silicon nitride, primary knock-on nitrogen atom, β-Si3N4 structure, on a threefold axis, bonded to 3 Si, 182-atom cell at 0 K, kicked about 3° off the line of one of its bonds, towards that neighbour, 3° from pointing at a bonded neighbour, 87° from the c axis, on a line that passes 0.1 Å from the Si atom 1.7 Å ahead, one trajectory after a recoil of 51.4 eV by DFT (r2SCAN) (remark: not checked against measurements) => energy stored in the relaxed damage 6.24 eV
amorphous mixed oxide of indium, gallium and zinc in the atomic proportions 5:1:6, O atom (bonded to 1 In and 3 Zn at 1.95 to 2.09 Å), defect-free, quenched sample 7 by r2SCAN with semicore states (remark: such values missed their lab check; a learned potential made the glass) => quadrupole coupling C_Q of ¹⁷O 1.79 MHz
Ru(0001) (clean surface), ordered monolayer of the phosphonic acid C18H39O3P (R-PO(OH)2 → RPO3* + H2, R = octadecyl), 3.97 molecules per nm², 1 per cell by rev-vdW-DF2 (remark: this kind of calculation missed its lab check; such tilts were far too large) => tilt of the tails from the surface normal 47 degrees
pristine TiN (100) facet, F atom (in C5H2F5O2; bonded to C, and to Ti of the surface) of reacted hexafluoroacetylacetone (enol) (split into C5H2F5O2 (on Ti) and F (on Ti)), coverage 0.86 per nm² by PBEsol ΔSCF on r2SCAN+rVV10 geometries (remark: not checked against measurements; other products may be lower) => core-level F 1s binding-energy shift (relative to F bonded to C in gaseous Hhfac, F-C 1.35 Å, after adding the adsorbate-free surface's work function) -3.63 eV
aqueous reaction Ti(OSiH3)2(OH)-OSiH3 + H3PO4 (Ti–O cleavage, Ti silicate cluster model), 3 further explicit waters, etchant at 1 mol/L, a path on which the metal first binds the new group by ωB97M-V/SMD//B3LYP-D4 (remark: this method missed its lab check; includes the metal's uptake of water; the metal may hold too few waters; forms with a further bridge, which can be much lower, were left out) => Gibbs energy of the reactant complex relative to the separated reactants (25 °C) -4.1 kJ/mol, Gibbs energy of the first transition state relative to the separated reactants (Ti-O forms, 25 °C) 30.6 kJ/mol, Gibbs energy of the first intermediate relative to the separated reactants (with the bond whole and a new group other than water on the metal, 25 °C) -28.6 kJ/mol, Gibbs energy of the second intermediate relative to the separated reactants (with the bond whole and a new group other than water on the metal, 25 °C) -8.0 kJ/mol, Gibbs energy of the product complex relative to the separated reactants (25 °C) -3.2 kJ/mol
clean (010) face of orthorhombic NiSi (Pnma, shortest axis b), surface Ni atom (bonded to 6 Si, and to W of the adsorbate; 1.3 Å below the adsorbate-free surface's top heavy atom) beside intact adsorbed WCl5, coverage 0.89 per nm² by PBEsol ΔSCF on r2SCAN+rVV10 geometries (remark: its lab check passed, but had no case like this; the thin slab distorts; the surface is metastable, as it has a lower form; its calibration, in a metal, may not carry over; at best metastable, as a reacted form is lower) => core-level Ni 2p3/2 binding energy (from the Fermi level, calibrated to one measured line) 853.27 eV
monoclinic HfO2(001) between TaN(001) electrodes, Hf atom (bonded to 5 O at 1.98 to 2.68 Å and 1 N at 2.10 Å; 2.6 Å from the defect's centre; 2.5 Å into the monoclinic HfO2(001) from the electrode's outer plane) at an O vacancy (1.9 Å into the monoclinic HfO2(001) from the electrode's outer plane) in a stack by PBEsol ΔSCF on r2SCAN geometries (remark: atoms' shifts narrowly missed their lab check; one small model of the interface; the stack has a lower, rebuilt form; atoms move off their sites; a final state screened by an electron from the metal, up to 1 eV under the poorly screened one; the oxide's binding energies are probably too high) => difference of the Hf 4f binding energy from that of gaseous HfF4 (the solid's counted from the Fermi level, and the gas's from the vacuum level) -9.30 eV
gaseous CrO2(NMe2)2, name: bis(dimethylamido)dioxochromium by binary-encounter-Bethe (BEB) theory on Hartree-Fock orbitals with an ωB97M-V threshold (remark: not checked against measurements; its ionization threshold is unsure) => total electron-impact ionization cross section at 8 eV 0.0251 Å², total electron-impact ionization cross section at 10 eV 0.392 Å², total electron-impact ionization cross section at 12 eV 0.804 Å², total electron-impact ionization cross section at 15 eV 1.86 Å², total electron-impact ionization cross section at 20 eV 5.59 Å², total electron-impact ionization cross section at 30 eV 12.0 Å²
OsSi (Pm-3m), interstitial O next to a vacancy of Si by DFT (r2SCAN) => relaxation volume (216-site supercell) 3.6 Å³, distance from the defect atom to the nearest Si atom 1.67 Å, distance from the O defect atom to the center of the vacant site 1.62 Å, Bader charge of the O defect atom -1.41 e
amorphous mixed oxide of indium, gallium and zinc in the atomic proportions 10:1:1, In atom (neighbours O at 2.08, 2.14, 2.24 and 2.28 Å; H at 1.87 Å; nearest metal In at 3.12 Å; 1.87 Å from the defect) at an O vacancy holding one H (charge +1; as H on metal; the missing O was bonded to 3 In and 1 Zn; nearest metals In at 2.2 Å, In at 2.3 Å, Zn at 2.7 Å, In at 2.7 Å and Zn at 3.6 Å) by LAK on r2SCAN geometries (remark: such values missed their lab check, which had only other elements; a learned potential made the glass) => quadrupole coupling C_Q of ¹¹⁵In 138 MHz, field-gradient asymmetry η 0.59
amorphous InGaZnO4 surface model (OH coverage = 6.9 nm⁻²), band of the bend of OH bonded to Ga and In (the lower in wavenumber of 2 such; one mode per cell) at the reacting site after the step O-H* + O-MoO2Cl* → (O)2MoO2* + HCl (earlier: MoO2Cl2 binds at O-H and loses Cl as HCl), 1.2 nm² cell by rev-vdW-DF2 (remark: not checked against measurements; one small patch, and a learned potential made the glass; the product may have lower forms) => infrared intensity (per cell, field normal to the surface) 9.9 km/mol
tantalum hemicarbide (P-3m1), Pt_Ta by PBEsol on r2SCAN geometries (remark: not checked against measurements) => solution energy (against bulk Pt and bulk Ta) 2.14 eV